First-principles data

When the point defect Li_Mg in MgZn2S3 (Imm2, No. 44) (in the growth regime where the defect forms most readily) is calculated with r2SCAN with HSE06 band edges (remark: further charges may be stable), the formation energy ΔE_f with the Fermi level at the center of the bandgap is -0.10 eV.